r2SCAN gives AuPt2CoGe2 (space group P-6m2, no. 187) a computed band gap of 0.00 eV.

HSEsol gives WTa3Se8 (space group P-6m2) a computed band gap of 0.00 eV.